First-principles data

Formula; Space group; Case; Functional; Remark; Result
PdTiSi2; P4/mmm; +2% equibiaxial strain in (001), other strain components zero; r2SCAN+rVV10; -; "mean density of states in a window of roughly ±0.2 eV centred on EF 0.477 states/eV per atom; ⟨vF⟩ 4.506 10⁵ m/s"
Sn4AlAu3La2; P-4m2; -; r2SCAN meta-GGA; -; average volume per atom 24.5 Å3/atom
In3PtMn2; P4/mmm; -; MACE-MPA-0 (machine-learned potential); without LO-TO splitting; ω_max(Γ) 164 cm-1
AgAlGeS4; I-4; +2% uniaxial strain along [001]; r2SCAN meta-GGA; -; average volume per atom 22.7 Å3/atom
Sn4S3Te; Amm2; -0.8% biaxial strain in the (100) plane; r2SCAN meta-GGA; -; "lattice constant a 4.180 Å; unit cell dimension b 11.88 Å; unit cell dimension c 8.679 Å; ρ 5.384 g/cm^3; mean nearest-neighbour (NN) spacing 2.806 Å; shortest center-to-vertex distance in the S coordination polyhedron 2.737 Å"
Al2MnTa; P4/mmm; -; DFT-LDA; -; average volume per atom 14.0 Å3/atom
SrCaSn4; P2/m; -; r2SCAN meta-GGA; -; average volume per atom 31.8 Å3/atom
WPt3; Pm-3n; -; TASK; -; computed bandgap energy 0.00 eV
In5Hf3; Pmmm; -; WC; -; mean density of states in a window of roughly ±0.2 eV centred on EF 0.494 states/eV per atom
LaTiNbO6; P-31c; -; r2SCAN meta-GGA; -; computed bandgap energy 3.88 eV
Y4SeTe2; R-3m; -; r2SCAN meta-GGA; -; "mean density of states in a window of roughly ±0.2 eV centred on EF 0.877 states/eV per atom; shear modulus (VRH average) 31.96 GPa; modulus of elasticity (Hill average) 81.55 GPa; single-crystal elastic constant C11 101.5 GPa; single-crystal elastic constant C12 27.57 GPa; single-crystal elastic constant C13 47.04 GPa"
InGaPAs; Pmm2; under 0.5 GPa pressure; HSE06 hybrid DFT; -; computed bandgap energy 1.17 eV
V5MoRu4; P4/mmm; -; rev-vdW-DF2; -; computed bandgap energy 0.00 eV
MgZrPd2; Fm-3m; -; r2SCAN meta-GGA; -; formation energy from the elements -0.71 eV atom⁻¹
Cr6O; P-31m; -; DFT (PBEsol); -; compression modulus 272 GPa
vanadium disulfide; Pa-3; ↑↑↓↓ spin order; r2SCAN meta-GGA; -; "maximum local spin moment 2.183 Bohr magnetons; total energy difference ΔE relative to the FM-initialised state 89.65 meV per V atom"